Simulation summary

We ran r2SCAN+rVV10//rev-vdW-DF2 on the reaction O2* → 2 O* on Al/Sc-terminated Al3Sc(111) (remark: the same calculation in rev-vdW-DF2 missed its lab check; it probably has a faster way to split) and found that its intrinsic activation energy of the surface step, from the adsorbed reactant is 0.02 eV and its apparent activation energy relative to the gas-phase reactant is -3.60 eV. We ran r2SCAN-D4//PBE0-D3(BJ) on the gas-phase reaction Ti(OiPr)4 → TiH(OiPr)3 + Me2CO (remark: not checked against measurements) and found that its molar enthalpy of reaction, Δ_rH_m, at 298 K is 206.2 kJ mol⁻¹. When the gas-phase ligand exchange SiCl4 + AlH(CH3)2 → SiHCl3 + Al(CH3)2Cl is calculated with CCSD(T)//ωB97X-D3(BJ) (remark: not checked against measurements), the TS enthalpy at 298 K relative to separated reactants (singlet pathway, step 1 of 2) is 3.7 kJ mol⁻¹. When the etch step (*Si)2(*SiCl)SiCl + HCl(g) → (*Si)2SiCl2 + *SiHCl (HCl breaking the Si-Si dimer bond; biaxially strained by -2%) on Si(100)-(2×1), with one Cl on each dimer atom (1.14 nm² cell) is calculated with transition-state theory on rev-vdW-DF2//r2SCAN+rVV10 (remark: r2SCAN+rVV10 missed its lab check on barriers), the log10 of the forward rate per vacant site (s⁻¹) from the gas at a reactant partial pressure of 1 Torr and 25 °C is -22.9, the log10 of the forward rate per vacant site (s⁻¹) from the gas at a reactant partial pressure of 1 Torr and 250 °C is -12.0, the log10 of the forward rate per vacant site (s⁻¹) from the gas at a reactant partial pressure of 1 Torr and 600 °C is -6.1, the log10 of the rate constant in s⁻¹ for passage from the adsorbed state through the TS at 25 °C is -16.7 and the log10 of the rate constant in s⁻¹ for passage from the adsorbed state through the TS at 250 °C is -5.1.